Simulation summary

Compound & Space group & Method & Result \\
\hline
Rb2CuZnF6 & Pmmm & r2SCAN+U & nearest-neighbour Cu–F distance 1.99 Å; nearest-neighbour Zn–F distance 1.99 Å; nearest-neighbour Rb–F distance 2.87 Å \\
RbPuI6 & C2/m & r2SCAN+rVV10 & nearest-neighbour Pu–I distance 2.96 Å; nearest-neighbour Rb–I distance 3.82 Å \\
PaOsSn & P-62m & DFT-r2SCAN & nearest-neighbour Os–Sn distance 2.74 Å; nearest-neighbour Pa–Os distance 3.00 Å \\
MgZn2Ga5 & Immm & DFT-r2SCAN & nearest-neighbour Zn–Ga distance 2.48 Å; nearest-neighbour Mg–Zn distance 3.00 Å \\
Rb3Sr2SbO6 & C2/m & DFT-r2SCAN & nearest-neighbour Sb–O distance 2.05 Å; nearest-neighbour Sr–O distance 2.53 Å; nearest-neighbour Rb–O distance 2.81 Å \\
Tb2NiAs2 & P63/mmc & DFT-r2SCAN & nearest-neighbour Ni–As distance 2.36 Å; nearest-neighbour Tb–As distance 2.90 Å \\
SrCuSn2Se4 & Cmcm & r2SCAN+rVV10 & nearest-neighbour Cu–Se distance 2.42 Å; nearest-neighbour Sn–Se distance 2.85 Å; nearest-neighbour Sr–Se distance 3.12 Å \\
ZrGeTe3Se & Cmc21 & r2SCAN+rVV10 & nearest-neighbour Ge–Se distance 2.53 Å; nearest-neighbour Ge–Te distance 2.69 Å; d_NN(Te–Te) 2.74 Å; nearest-neighbour Zr–Se distance 2.88 Å \\
Cr2AgAu9 & P4/mmm & DFT-r2SCAN & nearest-neighbour Cr–Au distance 2.87 Å; d_NN(Au–Au) 2.88 Å; nearest-neighbour Ag–Au distance 2.90 Å \\
Cs3AtO4 & Imm2 & r2SCAN+rVV10 & nearest-neighbour At–O distance 1.94 Å; nearest-neighbour Cs–O distance 2.72 Å \\
Cu3In7 & Im-3m & DFT-r2SCAN & nearest-neighbour Cu–In distance 2.75 Å \\
SrPrCuSe2S & Cmcm & DFT-r2SCAN & nearest-neighbour Cu–S distance 2.45 Å; nearest-neighbour Cu–Se distance 2.47 Å; nearest-neighbour Pr–S distance 2.86 Å; nearest-neighbour Sr–S distance 3.04 Å \\